Calculated properties

Within LDA, bismuth on the sulfur site (BiS) in 3R-tantalum carbosulfide in R-3m (1 in every 14 substituted) is found to have a density of states within about 0.4 eV of the Fermi energy of 0.269 states/eV per atom.